Computed values

Calculations on a molybdenum-for-titanium substitution in antiferrodistortive strontium titanate (charge state +1, total spin 1/2, approximate point group C1) with DD-PBE0 on HSE06 geometries (remark: some of the distortion may be the host's own) yield a net spin on all the Mo atoms of 0.67 electrons, a net spin on all the O atoms of 0.19 electrons, a net spin on all the Sr atoms of 0.01 electrons and a net spin on all the Ti atoms of 0.13 electrons.